{"formula": "a single Ni adatom on Au(111) under 3% of biaxial tension", "xc": "transition-state theory on PBEsol with r2SCAN+rVV10's prefactor", "remark": "not checked against measurements; functionals disagree on its spin", "adatom hop rate per path along the easy diffusion direction at 25 °C [s⁻¹]": 5.1e+09, "adatom hop rate per path along the easy diffusion direction at 100 °C [s⁻¹]": 1.9e+10, "adatom hop rate per path along the easy diffusion direction at 250 °C [s⁻¹]": 8.8e+10}
{"formula": "Ag adatom on Hf(0001)", "xc": "transition-state theory on RPBE with PBEsol's prefactor", "remark": "the same calculation in r2SCAN+rVV10 missed its lab check on barriers; the slab's magnetism may be an artefact; only a scale, as the barrier is under 3 kT", "adatom hop rate per path along the easy diffusion direction at 250 °C [s⁻¹]": 1.3e+11, "adatom hop rate per path along the easy diffusion direction at 400 °C [s⁻¹]": 2.2e+11}
{"formula": "single N adatom on a clean WC(0001) slab terminated by W", "xc": "transition-state theory on rev-vdW-DF2 with r2SCAN+rVV10's prefactor", "remark": "the same calculation in r2SCAN+rVV10 missed its lab check on barriers", "adatom hop rate per path along the easy diffusion direction at 25 °C [s⁻¹]": 2.3e-05, "adatom hop rate per path along the easy diffusion direction at 100 °C [s⁻¹]": 0.083, "adatom hop rate per path along the easy diffusion direction at 250 °C [s⁻¹]": 940, "adatom hop rate per path along the easy diffusion direction at 400 °C [s⁻¹]": 170000}
{"formula": "B adatom on Ti(0001)", "xc": "transition-state theory on r2SCAN+rVV10", "remark": "this method missed its lab check on barriers; the adatom is metastable, as it's lower once it enters or rearranges the surface; the program warned about an electronic state; the prefactor is assumed, and may be tenfold off", "adatom hop rate per path along the easy diffusion direction at 25 °C [s⁻¹]": 2e+09, "adatom hop rate per path along the easy diffusion direction at 100 °C [s⁻¹]": 1.3e+10, "adatom hop rate per path along the easy diffusion direction at 250 °C [s⁻¹]": 1.1e+11, "adatom hop rate per path along the easy diffusion direction at 400 °C [s⁻¹]": 4e+11}
{"formula": "a single Na adatom on bare TaC(100)", "xc": "transition-state theory on RPBE with r2SCAN+rVV10's prefactor", "remark": "the same calculation in r2SCAN+rVV10 missed its lab check on barriers; the program warned about an electronic state", "adatom hop rate per path along the easy diffusion direction at 25 °C [s⁻¹]": 4.9e+10}
{"formula": "single Hf adatom on a WSe2 monolayer", "xc": "transition-state theory on rev-vdW-DF2 with r2SCAN+rVV10's prefactor", "remark": "the same calculation in r2SCAN+rVV10 missed its lab check on barriers; the adatom is metastable, as it's lower once it enters or rearranges the surface", "adatom hop rate per path along the easy diffusion direction at 25 °C [s⁻¹]": 42, "adatom hop rate per path along the easy diffusion direction at 100 °C [s⁻¹]": 7200, "adatom hop rate per path along the easy diffusion direction at 250 °C [s⁻¹]": 2.6e+06, "adatom hop rate per path along the easy diffusion direction at 400 °C [s⁻¹]": 6.8e+07}
{"formula": "a single Co adatom on Al(111) with Zr in a quarter of its top layer", "xc": "transition-state theory on PBEsol with r2SCAN+rVV10's prefactor", "remark": "not checked against measurements; the adatom is metastable, as it's lower once it enters or rearranges the surface; functionals disagree on its spin; the added element's arrangement is assumed", "adatom hop rate per path along the easy diffusion direction at 25 °C [s⁻¹]": 49000, "adatom hop rate per path along the easy diffusion direction at 100 °C [s⁻¹]": 2e+06, "adatom hop rate per path along the easy diffusion direction at 250 °C [s⁻¹]": 1.4e+08, "adatom hop rate per path along the easy diffusion direction at 400 °C [s⁻¹]": 1.5e+09}
{"formula": "isolated Na adatom on clean Ta-terminated θ-TaN(0001)", "xc": "transition-state theory on rev-vdW-DF2", "remark": "the same calculation in r2SCAN+rVV10 missed its lab check on barriers; only a scale, as the barrier is under 3 kT", "adatom hop rate per path along the easy diffusion direction at 25 °C [s⁻¹]": 6.7e+11, "adatom hop rate per path along the easy diffusion direction at 100 °C [s⁻¹]": 8.2e+11, "adatom hop rate per path along the easy diffusion direction at 250 °C [s⁻¹]": 1e+12, "adatom hop rate per path along the easy diffusion direction at 400 °C [s⁻¹]": 1.2e+12}
{"formula": "isolated Ag_ad on Ir(111) (biaxial tension, ε = 3%)", "xc": "transition-state theory on PBEsol with r2SCAN+rVV10's prefactor", "remark": "not checked against measurements", "adatom hop rate per path along the easy diffusion direction at 25 °C [s⁻¹]": 9.1e+09, "adatom hop rate per path along the easy diffusion direction at 100 °C [s⁻¹]": 2.5e+10}
{"formula": "single Ru adatom on the Co_0.75Ni_0.25 top layer of Co(0001)", "xc": "transition-state theory on r2SCAN+rVV10 with RPBE's prefactor", "remark": "not checked against measurements; the added element's arrangement is assumed", "adatom hop rate per path along the easy diffusion direction at 25 °C [s⁻¹]": 5.6e+09, "adatom hop rate per path along the easy diffusion direction at 100 °C [s⁻¹]": 1.8e+10, "adatom hop rate per path along the easy diffusion direction at 250 °C [s⁻¹]": 6.7e+10}
{"formula": "single W adatom on the Ta_0.75Ga_0.25 top layer of Ta(110)", "xc": "transition-state theory on r2SCAN+rVV10", "remark": "not checked against measurements; the added element's arrangement is assumed", "adatom hop rate per path along the easy diffusion direction at 25 °C [s⁻¹]": 2.4e-14, "adatom hop rate per path along the easy diffusion direction at 100 °C [s⁻¹]": 4.3e-09, "adatom hop rate per path along the easy diffusion direction at 250 °C [s⁻¹]": 0.0042, "adatom hop rate per path along the easy diffusion direction at 400 °C [s⁻¹]": 8.8}
{"formula": "a single C adatom on Ru(10-10)", "xc": "transition-state theory on r2SCAN+rVV10 with PBEsol's prefactor", "remark": "this method missed its lab check on barriers; the slab's magnetism may be an artefact", "adatom hop rate per path along the easy diffusion direction at 25 °C [s⁻¹]": 4.0, "adatom hop rate per path along the easy diffusion direction at 100 °C [s⁻¹]": 1200, "adatom hop rate per path along the easy diffusion direction at 250 °C [s⁻¹]": 760000, "adatom hop rate per path along the easy diffusion direction at 400 °C [s⁻¹]": 2.7e+07}
{"formula": "Si adatom on bare NiAl(110)", "xc": "transition-state theory on RPBE with r2SCAN+rVV10's prefactor", "remark": "the same calculation in r2SCAN+rVV10 missed its lab check on barriers", "adatom hop rate per path along the easy diffusion direction at 25 °C [s⁻¹]": 93000, "adatom hop rate per path along the easy diffusion direction at 100 °C [s⁻¹]": 3.6e+06, "adatom hop rate per path along the easy diffusion direction at 250 °C [s⁻¹]": 2.3e+08, "adatom hop rate per path along the easy diffusion direction at 400 °C [s⁻¹]": 2.3e+09}
{"formula": "N adatom on Re(0001)", "xc": "transition-state theory on RPBE with r2SCAN+rVV10's prefactor", "remark": "the same calculation in r2SCAN+rVV10 missed its lab check on barriers", "adatom hop rate per path along the easy diffusion direction at 25 °C [s⁻¹]": 5600, "adatom hop rate per path along the easy diffusion direction at 100 °C [s⁻¹]": 400000, "adatom hop rate per path along the easy diffusion direction at 250 °C [s⁻¹]": 5.3e+07, "adatom hop rate per path along the easy diffusion direction at 400 °C [s⁻¹]": 7.9e+08}
{"formula": "isolated Mn_ad on Rh(111) (biaxial tension, ε = 1.5%)", "xc": "transition-state theory on RPBE with PBEsol's prefactor", "remark": "not checked against measurements; only a scale, as the barrier is under 3 kT", "adatom hop rate per path along the easy diffusion direction at 250 °C [s⁻¹]": 1.5e+11, "adatom hop rate per path along the easy diffusion direction at 400 °C [s⁻¹]": 2.8e+11}
{"formula": "single Ag adatom on 3%-biaxially-tensile-strained monolayer MoS2", "xc": "transition-state theory on PBEsol with r2SCAN+rVV10's prefactor", "remark": "the same calculation in r2SCAN+rVV10 missed its lab check on barriers; only a scale, as the barrier is under 3 kT", "adatom hop rate per path along the easy diffusion direction at 100 °C [s⁻¹]": 1.2e+11, "adatom hop rate per path along the easy diffusion direction at 250 °C [s⁻¹]": 2.4e+11, "adatom hop rate per path along the easy diffusion direction at 400 °C [s⁻¹]": 3.5e+11}
{"formula": "adsorbed Ag monomer on two Ag monolayers grown pseudomorphically on Pt(111)", "xc": "transition-state theory on RPBE with PBEsol's prefactor", "remark": "not checked against measurements; the added element's arrangement is assumed; only a scale, as the barrier is under 3 kT", "adatom hop rate per path along the easy diffusion direction at 25 °C [s⁻¹]": 5.6e+11, "adatom hop rate per path along the easy diffusion direction at 100 °C [s⁻¹]": 6.6e+11, "adatom hop rate per path along the easy diffusion direction at 250 °C [s⁻¹]": 8e+11, "adatom hop rate per path along the easy diffusion direction at 400 °C [s⁻¹]": 8.9e+11}
{"formula": "single Mn adatom on 1.5%-biaxially-tensile-strained monolayer WS2", "xc": "transition-state theory on HSE06//r2SCAN+rVV10 with r2SCAN+rVV10's prefactor", "remark": "the same calculation in r2SCAN+rVV10 missed its lab check on barriers; functionals disagree on its spin; only a scale, as the barrier is under 3 kT", "adatom hop rate per path along the easy diffusion direction at 100 °C [s⁻¹]": 2.6e+11, "adatom hop rate per path along the easy diffusion direction at 250 °C [s⁻¹]": 6.1e+11, "adatom hop rate per path along the easy diffusion direction at 400 °C [s⁻¹]": 9.7e+11}
{"formula": "isolated W_ad on Ag(111) (biaxial tension, ε = 3%)", "xc": "transition-state theory on r2SCAN+rVV10", "remark": "not checked against measurements; only a scale, as the barrier is under 3 kT", "adatom hop rate per path along the easy diffusion direction at 25 °C [s⁻¹]": 3.6e+11, "adatom hop rate per path along the easy diffusion direction at 100 °C [s⁻¹]": 4.5e+11, "adatom hop rate per path along the easy diffusion direction at 250 °C [s⁻¹]": 5.8e+11, "adatom hop rate per path along the easy diffusion direction at 400 °C [s⁻¹]": 6.7e+11}
{"formula": "S adatom on Os(0001)", "xc": "transition-state theory on PBEsol with r2SCAN+rVV10's prefactor", "remark": "the same calculation in r2SCAN+rVV10 missed its lab check on barriers", "adatom hop rate per path along the easy diffusion direction at 25 °C [s⁻¹]": 300, "adatom hop rate per path along the easy diffusion direction at 100 °C [s⁻¹]": 37000, "adatom hop rate per path along the easy diffusion direction at 250 °C [s⁻¹]": 8.6e+06, "adatom hop rate per path along the easy diffusion direction at 400 °C [s⁻¹]": 1.8e+08}
{"formula": "a single H adatom on bare MgO(100)", "xc": "transition-state theory on rev-vdW-DF2 with r2SCAN+rVV10's prefactor", "remark": "the same calculation in r2SCAN+rVV10 missed its lab check on barriers; the program warned about an electronic state", "adatom hop rate per path along the easy diffusion direction at 25 °C [s⁻¹]": 1.8e+09, "adatom hop rate per path along the easy diffusion direction at 100 °C [s⁻¹]": 1.6e+10, "adatom hop rate per path along the easy diffusion direction at 250 °C [s⁻¹]": 2.2e+11, "adatom hop rate per path along the easy diffusion direction at 400 °C [s⁻¹]": 9.9e+11}
{"formula": "S adatom on bare ZrN(100)", "xc": "transition-state theory on rev-vdW-DF2 with r2SCAN+rVV10's prefactor", "remark": "the same calculation in r2SCAN+rVV10 missed its lab check on barriers; the program warned about an electronic state", "adatom hop rate per path along the easy diffusion direction at 25 °C [s⁻¹]": 1.3e+09, "adatom hop rate per path along the easy diffusion direction at 100 °C [s⁻¹]": 6.9e+09, "adatom hop rate per path along the easy diffusion direction at 250 °C [s⁻¹]": 4.8e+10, "adatom hop rate per path along the easy diffusion direction at 400 °C [s⁻¹]": 1.4e+11}
{"formula": "Zr/1T-HfS2 monolayer (single adatom)", "xc": "transition-state theory on r2SCAN+rVV10", "remark": "this method missed its lab check on barriers; may depend on the cell and k-mesh; assumes that the spin changes freely along the path", "adatom hop rate per path along the easy diffusion direction at 25 °C [s⁻¹]": 4.9e-06, "adatom hop rate per path along the easy diffusion direction at 100 °C [s⁻¹]": 0.020, "adatom hop rate per path along the easy diffusion direction at 250 °C [s⁻¹]": 250, "adatom hop rate per path along the easy diffusion direction at 400 °C [s⁻¹]": 48000}
{"formula": "Cl adatom on W(211)", "xc": "transition-state theory on RPBE with PBEsol's prefactor", "remark": "the same calculation in r2SCAN+rVV10 missed its lab check on barriers", "adatom hop rate per path along the easy diffusion direction at 25 °C [s⁻¹]": 4.1e+06, "adatom hop rate per path along the easy diffusion direction at 100 °C [s⁻¹]": 7e+07, "adatom hop rate per path along the easy diffusion direction at 250 °C [s⁻¹]": 1.7e+09, "adatom hop rate per path along the easy diffusion direction at 400 °C [s⁻¹]": 1e+10}